First-principles data

When B5NP4 (space group R3m) is calculated with GFN1-xTB (tight binding), the lowest zone-centre optic mode frequency (negative when imaginary) is 140.9 cm-1.

We ran PBE on spinel-type dilithium molybdate and found that its lowest zone-centre optic mode frequency (negative when imaginary) is 120.8 cm-1.

When MgMnSeTe (space group Pmm2) is calculated with PBEsol+U (remark: not the ground state), the lowest zone-centre optic mode frequency (negative when imaginary) is 56.09 cm-1.

When strontium stannate (space group Imma) ((001) plane strained biaxially by -4.5%) is calculated with PBEsol, the lowest zone-centre optic mode frequency (negative when imaginary) is 104.3 cm-1, the relative permittivity εr (electronic contribution, averaged over directions) is 4.309 and the n_avg (long-wavelength limit, mean over directions) is 2.076.

We ran PBEsol on Tl2BC2 (space group I4/mmm) and found that its lowest zone-centre optic mode frequency (negative when imaginary) is 55.82 cm-1.

When CaCdAsBr (space group Pmm2) (at 1 gigapascals) is calculated with PBE, the lowest zone-centre optic mode frequency (negative when imaginary) is 33.99 cm-1.

When Na2MgCd (space group P63/mmc) is calculated with MACE-MPA-0 (machine-learned potential), the lowest zone-centre optic mode frequency (negative when imaginary) is 42.90 cm-1.

We ran PBEsol on NaSr2O6Br (space group Fm-3m) and found that its lowest zone-centre optic mode frequency (negative when imaginary) is -110.9 cm-1.

We ran MACE-MPA-0 (machine-learned potential) on TiLi2Al (space group Fm-3m) and found that its lowest zone-centre optic mode frequency (negative when imaginary) is 199.1 cm-1.

We ran PBEsol on scandium niobate (space group P-4m2) (at the lattice parameters of YNbO4) and found that its lowest zone-centre optic mode frequency (negative when imaginary) is -156.4 cm-1.

We ran PBEsol on TiNbS4 (space group Cmmm) and found that its lowest zone-centre optic mode frequency (negative when imaginary) is 52.88 cm-1.

When CsRbClI (space group P4mm) is calculated with PBEsol, the lowest zone-centre optic mode frequency (negative when imaginary) is 24.46 cm-1, the relative permittivity εr (electronic contribution, averaged over directions) is 2.602, the n_avg (long-wavelength limit, mean over directions) is 1.613 and the optical birefringence (extraordinary minus ordinary) is -0.010.

When Ti2SnSiO8 (space group Pmmm) is calculated with rigid-ion Morse (force field), the lowest zone-centre optic mode frequency (negative when imaginary) is -189.2 cm-1.

We ran PET-OMat-S (machine-learned potential) on lithium sulphide (space group Fm-3m) and found that its lowest zone-centre optic mode frequency (negative when imaginary) is 322.9 cm-1.

We ran PET-OMAD-S (machine-learned potential) on WTeCrMoSe12 (space group P4) and found that its lowest zone-centre optic mode frequency (negative when imaginary) is -38.33 cm-1.

When GeSi3 (space group R3m) (-3% biaxial strain in the (0001) plane) is calculated with GFN1-xTB (tight binding), the lowest zone-centre optic mode frequency (negative when imaginary) is 76.83 cm-1.

When CaZnPt2F12 (space group P-1) is calculated with PET-MAD-S 1.6 (machine-learned potential), the lowest zone-centre optic mode frequency (negative when imaginary) is 74.40 cm-1.

We ran MEAM (force field) on NiCu2 (space group I4/mmm) ((001) plane strained biaxially by +0.8%) and found that its lowest zone-centre optic mode frequency (negative when imaginary) is 143.7 cm-1.

When CoNiAl2 (space group P4/mmm) ((100) plane strained biaxially by +1.2%) is calculated with LDA, the lowest zone-centre optic mode frequency (negative when imaginary) is 185.4 cm-1.

We ran PBE on a sheet of HfSSe and found that its lowest zone-centre optic mode frequency (negative when imaginary) is 107.2 cm-1.

We ran PBE on chromium mononitride (space group P-6m2) and found that its lowest zone-centre optic mode frequency (negative when imaginary) is 561.0 cm-1.

When CaLa2S4 (space group I-42d) (+2% biaxial strain in the (001) plane, other dimensions held) is calculated with PBEsol, the lowest zone-centre optic mode frequency (negative when imaginary) is 77.37 cm-1, the relative permittivity εr (electronic contribution, averaged over directions) is 7.634, the n_avg (long-wavelength limit, mean over directions) is 2.763 and the optical birefringence (extraordinary minus ordinary) is 0.032. In experiments on unstrained CaLa2S4 (I-43d), the refractive index is 2.6 (single crystal, long-wavelength electronic limit n_inf, extrapolated).

We ran PBE on wurtzite InSb (space group P63mc) (-0.8% biaxial strain in the (0001) plane) and found that its lowest zone-centre optic mode frequency (negative when imaginary) is 26.38 cm-1.

When Ba3Ti2SnO9 (space group Amm2) is calculated with MACE-MPA-0 (machine-learned potential), the lowest zone-centre optic mode frequency (negative when imaginary) is -249.7 cm-1.

When FeCo2Cu (space group P4/mmm) is calculated with EAM (force field), the lowest zone-centre optic mode frequency (negative when imaginary) is 190.1 cm-1.

We ran LDA on Li6CuGa (space group P-6m2) and found that its lowest zone-centre optic mode frequency (negative when imaginary) is 62.59 cm-1.

When wurtzite BP (space group P63mc) (at 5 GPa) is calculated with r2SCAN, the lowest zone-centre optic mode frequency (negative when imaginary) is 222.8 cm-1 and the relative permittivity εr (electronic contribution, averaged over directions) is 8.672. In experiments on BP (F-43m) at ambient pressure, the electronic permittivity is 7.8 (300 K).

We ran SevenNet-l3i5 (machine-learned potential) on TiNbN2 (space group Pmm2) and found that its lowest zone-centre optic mode frequency (negative when imaginary) is 167.2 cm-1.

When ordered AlSb0.25P0.75 (space group P-43m) is calculated with PBEsol, the lowest zone-centre optic mode frequency (negative when imaginary) is 96.05 cm-1.

When ordered Si0.5Ge0.5 (space group Pmma) ((100) plane strained biaxially by +2.4%) is calculated with PET-MAD-S 1.6 (machine-learned potential), the lowest zone-centre optic mode frequency (negative when imaginary) is 115.5 cm-1.

When Ge2ZrTiO6 (space group Pmm2) is calculated with SevenNet-l3i5 (machine-learned potential), the lowest zone-centre optic mode frequency (negative when imaginary) is -147.9 cm-1.

We ran r2SCAN on 4H-SiC (space group P63mc) and found that its lowest zone-centre optic mode frequency (negative when imaginary) is 200.3 cm-1.